InGaZnO4 in a low-density amorphous state at 5.24 g/cm³, O atom (bonded to 1 Ga and 3 Zn; 3.36 Å from the defect) at an O vacancy (charge 0; the missing O was bonded to 1 In, 1 Ga and 1 Zn; nearest metals Zn at 1.7 Å, In at 1.7 Å, Ga at 2.8 Å, In at 3.1 Å and Ga at 3.3 Å)
functional: LAK on r2SCAN geometries
remark: such values missed their lab check; a learned potential made the glass
quadrupole coupling C_Q of ¹⁷O: 0.91 MHz